{"compound": "bare Ta(110)", "system": "ordered monolayer of the phosphonic acid C4H11O3P (R-PO(OH)2 → RPO3* + H2, R = butyl), 3.72 molecules per nm², 2 per cell", "method": "optB88-vdW on rev-vdW-DF2 geometries", "remark": "not checked against measurements", "reaction energy per molecule relative to the uncoated surface and gas-phase molecules (negative = favorable) [eV]": -4.57}
{"compound": "HfO2/SiO2/Si(001)", "system": "Hf atom (bonded to 6 O at 1.98 to 2.44 Å; 2.5 Å from the defect's centre; 1.3 Å into the amorphous HfO2 from the SiO2/HfO2 interface nearest the channel's upper face) at an O vacancy (charge 0; 0.1 Å into the amorphous HfO2 from the SiO2/HfO2 interface nearest the channel's upper face) in a stack", "method": "PBEsol ΔSCF on HSE06 geometries", "remark": "atoms' shifts narrowly missed their lab check; one small model of the interface; includes a wider rearrangement of the stack; atoms move off their sites; without the defect, a final state kept from drawing electrons into an empty level; a final state kept from drawing electrons into an empty level; the frozen core made Hf's shifts 21% too large in test molecules", "Hf 4f BE shift vs. the same atom without the defect [eV]": 0.28, "Hf 4f core-level shift in the initial-state approximation, with respect to the same atom in the absence of the defect [eV]": 0.37, "ΔE_B^final(Hf 4f), screening term only, vs. the same atom without the defect [eV]": -0.09}
{"compound": "the second intermediate in the aqueous cleavage of the Si-N bond of SiF-NH at a corner of the cage Si4(NH)6, whose other corners bear H (a cluster model of silicon nitride) by F⁻", "system": "3 further explicit waters, etchant at 1 mol/L, associative path; at this point: adduct", "method": "ωB97M-V/SMD//B3LYP-D4", "Si(central)–N(leaving) Wiberg index": 0.74, "IAO charge on the leaving N [e]": -1.20}
{"compound": "SnSSe on ZrS2 with the Se plane at the interface (Se-Sn-S upward), sliding from AbC AbC to AbC BcA stacking", "system": "atomic planes listed from the bottom, A/B/C for anions, layers strained to share one in-plane unit cell", "method": "LDA", "remark": "not checked against measurements", "τ_max for interlayer sliding out of AbC AbC stacking [MPa]": 408}
{"compound": "Ta(CH3O)Br4 + CH3OH → Ta(CH3O)2Br3 + HBr (gas-phase protonolysis)", "method": "transition-state theory with Eckart tunneling on r²SCAN-D4//ωB97X-D3(BJ)", "remark": "the same calculation in ωB97M-V missed its lab check on rates; overstated, as the saddle lies below the reactants", "base-10 logarithm of the limiting high-pressure rate constant k_∞ in cm³ molecule⁻¹ s⁻¹ at 100 °C": -12.7, "base-10 logarithm of the limiting high-pressure rate constant k_∞ in cm³ molecule⁻¹ s⁻¹ at 200 °C": -13.2, "base-10 logarithm of the limiting high-pressure rate constant k_∞ in cm³ molecule⁻¹ s⁻¹ at 300 °C": -13.4, "base-10 logarithm of the limiting high-pressure rate constant k_∞ in cm³ molecule⁻¹ s⁻¹ at 400 °C": -13.6}
{"compound": "interstitial O near the interface of SiO2 on the polar faces of Al0.25Ga0.75N", "system": "5.1 Å into the Al0.25Ga0.75N from interface 2, the N face, (000-1), of Al0.25Ga0.75N against SiO2, bonded to 2 Al + 2 Ga at charge +2, bonded to 3 Al at charge -2", "method": "TASK", "remark": "one site in one model; a metastable level in HSE06; the same calculation in HSE06 missed its lab check", "thermodynamic charge-state transition energy (0/-1) from the valence band top of Al0.25Ga0.75N [eV]": 2.72}
{"compound": "a-InGaO (In:Ga = 1:5)", "system": "O atom (bonded to 3 Ga; 2.68 Å from the defect) at an O vacancy holding one H (charge -1; as H on metal; the missing O was bonded to 3 Ga; nearest metals Ga at 1.9 Å, Ga at 2.1 Å, Ga at 2.2 Å, Ga at 3.2 Å and Ga at 3.3 Å)", "method": "HSE06 on r²SCAN geometries", "remark": "such values missed their lab check; a learned potential made the glass; metals trap two of the electrons, and in HSE06 such forms are almost never as stable as charge +1", "¹⁷O NMR quadrupolar coupling parameter C_Q [MHz]": 5.82}
{"compound": "InN (P63mc) with C on 2.78% of the In sites (8.9×10²⁰ cm⁻³)", "system": "periodic array of neutral dopants, at the undoped r2SCAN lattice, site symmetry m, no spin-orbit coupling", "method": "HSE06 on r²SCAN geometries", "remark": "this method missed its lab check", "rigid-band blue shift of the absorption edge of the undoped host at the same electron density [eV]": 1.732, "electron effective mass from the plasma frequency (undoped host, rigid bands, same n) [mₑ]": 0.383, "rigid-band unscreened plasma energy of the pristine host at equal electron density [eV]": 1.79}
{"compound": "alpha-aluminium oxide", "system": "substitutional Mo on the Al site, M_tot = 0 μ_B at q = +3, M_tot = 1 μ_B at q = +2", "method": "DD-r²SCAN + one-dimensional multiphonon theory with HSE06 coupling", "remark": "the carrier changes its orbital on the way; the repulsion is overstated; such values missed their lab check badly, and real capture can be far faster", "direct multiphonon hole capture cross-section at 300 K, charge state +2 [cm²]": 2.1e-22}
{"compound": "reaction Mo(CH2CHCH2)(Cp)* → Mo(Cp)* + CH2CHCH2* on Mo(110)", "method": "harmonic transition-state theory on optB88-vdW//rev-vdW-DF2", "remark": "the same calculation in rev-vdW-DF2 missed its lab check on barriers; an adsorbate's ring lies on the surface, and has nearly left its metal", "log₁₀(k_−1/s⁻¹), reverse step, per site with θ = 1 for each reacting adsorbate, T = 300 °C": 6.9}
{"compound": "germanium impurity at the CSL Σ9 (114)[1-10] symmetric tilt boundary in fcc rhodium", "system": "Rh substitutional site, 1.7 Å off the boundary plane, 1 solute/1.23 nm²", "method": "r2SCAN", "remark": "this method missed its lab check", "ΔE_seg (bulk Rh substitutional reference, negative = exothermic segregation) [eV]": -0.25}
{"compound": "beta-gallia", "space_group": "C2/m", "system": "pair made of substitutional Ca on the Ga site and H at an interstitial site, charge +1, spin 1/2, on the Ga site with 6 O at a mean 2.00 Å, about C1 symmetry, nucleus: H with 1 O at 1.00 Å, part of the defect, 4.24 Å from the atom with the most spin", "method": "DD-PBE0 on HSE06 geometries", "¹H isotropic hyperfine coupling constant [MHz]": -0.02, "¹H anisotropic hyperfine constant b (A∥ = a + 2b) [MHz]": 0.89, "Voronoi spin population of the atom [electrons]": 0.000}
{"compound": "dissociation of adsorbed C2H2 into CHC* and H* on the Ru/Si-terminated (110) surface of CsCl-type RuSi at an extra Si precoverage of 14.4 nm⁻²", "system": "supercell area of 0.97 nm²", "method": "optB88-vdW//rev-vdW-DF2", "remark": "the same calculation in rev-vdW-DF2 missed its lab check on clean surfaces' barriers; an adsorbed state may be short-lived; the surface itself rearranges; the barrier may be too high, as the path starts above the reactants' lowest state; the barrier may be too low, as DFT didn't follow the whole path", "transition-state energy relative to the separately adsorbed products [eV]": 1.29}
{"compound": "a-InGaO (In:Ga = 2:1)", "system": "O atom (bonded to 3 In and 1 Ga; 2.95 Å from the defect) at an O vacancy holding one H (charge +1; as H on metal; the missing O was bonded to 1 In and 2 Ga; nearest metals Ga at 1.9 Å, Ga at 2.5 Å, In at 2.6 Å, In at 2.9 Å and Ga at 3.6 Å)", "method": "r2SCAN", "remark": "not checked against measurements; a learned potential made the glass; without the cell's charged background, about 0.2 eV higher per unit of positive charge; with the core hole its sign may differ", "initial-state contribution to the O 1s binding energy shift from the average over O atoms in the defect-free film [eV]": 0.54, "initial-state contribution to the O 1s binding energy shift, referenced to the same atom with no defect present [eV]": -0.06}
{"compound": "Ge(001)-(2×1):Cl surface (termination intact outside the sites involved)", "system": "band of the Ge-Si stretch of SiH3 bonded to Ge (one mode per cell) at the reacting site after the step SiH4(g) → SiH3* + H* (at the two atoms of one dimer (bare Ge and bare Ge)), 2.6 nm² surface cell", "method": "PBEsol", "remark": "the product may have lower forms", "average bond length for the stretching mode [Å]": 2.400}
{"compound": "TS2 of HO2⁻-mediated oxidation of the Si-Si bond in the SiH(SiH3)2-SiH3 cluster (silicon model) in aqueous solution", "system": "2 further explicit waters, etchant at 1 mol/L, multistep oxidation; at this point: Si-O forms, Si-Si breaks, O-O breaks and H transfer", "method": "ωB97M-V/SMD//B3LYP-D4", "Wiberg bond index of the Si–Si bond to the leaving group": 0.68, "IAO charge on the central Si atom [e]": -0.02, "IAO charge on the leaving Si [e]": 0.68, "Wiberg bond order of the Si–O bond being formed": 0.18}